formula; symmetry; method; energy of formation [eV per atom]
NaIn3P2Te2; P-4m2; PBEsol+D3(BJ); -0.3